crystal & symmetry & method & remark & excess enthalpy over a mechanical mixture of P4/mmm TaMnRu$_2$ and P4/mmm TaFeRu$_2$ [meV atom⁻¹] \\
\hline
Ta$_2$MnFeRu$_4$ & I4/mmm & PBEsol+SOC & doubtful: the cell and its end members may not have kept one structure & 23.37 \\